Computed values

Q: What does PBE give for rhombohedral LAO (R-3c) (ε_[11-20] = +2.25%, uniaxial)?
A: The electron effective mass m* is 0.71 m0.

Task: estimate the PBE+D3(BJ) result for AlB3N4 (Imm2) (at p = 4.5 GPa).
Answer: lattice parameter a 2.626 Å, unit-cell parameter b 11.64 Å, unit cell dimension c 4.691 Å, crystal density 2.673 g/cm³, mean nearest-neighbour (NN) spacing 1.494 Å and shortest center-to-vertex distance in the Al coordination polyhedron 1.655 Å

Q: What does optB88-vdW give for SnSTe (P63mc)?
A: The average DOS within approximately ±0.2 eV of the Fermi level is 0.673 states/eV per atom.

Q: What does PET-OMat-S (machine-learned potential) give for BaPb2S3 (P-3m1)?
A: The min. optical phonon freq. at Γ (imag. as negative) is 30.68 1/cm.